First-principles data

Compound, Space group, System, Theory, Remark, Result
Ga2NAs, Pm, "neutral Ga vacancy (site 3 of 6), 24-atom cell", DFT-PBEsol, -, mean density of states in a window of roughly ±0.4 eV centred on E_F 0.206 states/eV per atom
fergusonite YNbO4, C2/c, "Rh substituting for Nb, 1 in 4", DFT-HSE06, doubtful: it includes the strain energy of another functional's geometry, ΔE_sub 9.40 eV
NbTe3, -, "Ta at the Nb position in a sheet, 1 in 8", MS-B86bl, -, workfunction 4.74 eV
Au3BaSi, R3m, "(11-20) face, 6.8 Å film", DFT-PBEsol, "doubtful: the cells may differ in a second way, such as a distortion that only some of them made, so their differences needn't come from the stated change", surface energy σ 0.93 J m-2
Sn4Ag11Ni, Pmm2, "Au at the Ag position (site 1 of 7), 1 in 22", DFT-r2SCAN, -, lattice parameter a 4.756 angstrom; cell parameter along the b axis 5.863 angstrom; c 10.50 angstrom; average nearest-neighbor distance at the 12-coordinate dopant site 2.963 angstrom; volumetric strain based on volume per atom 0.066 %
ZrNbSe4, P2/m, -, rVV10, -, minimum optical phonon frequency ω_min at the Γ point (imaginary modes negative) 83.06 cm-1
WBaN3, C2/m, "(0 1 0) face, 7.7 Å film", mBEEF, -, ionization potential 3.05 eV
AlNiW, Cmmm, -, HISS+SOC, -, theoretical electronic band gap 0.00 eV
Co4W3VGe4, Pm, -, DFT-PBEsol, -, cell volume per atom 12.9 Å³/atom
PtSrAs, P-6m2, "(11-20) face, 10.6 Å film", DFT-PBEsol, -, surface energy σ 1.02 J m-2
ordered PbS0.2Se0.4Te0.4, Immm, "(0 1 0) face, 9.3 Å film", vdW-DF2, -, CBM depth below vacuum 4.18 eV
MgLaCuGa, F-43m, "neutral Ga-on-Mg antisite, 32-atom cell", DFT-HSE06, -, mean density of states in a window of roughly ±0.4 eV centred on E_F 0.373 states/eV per atom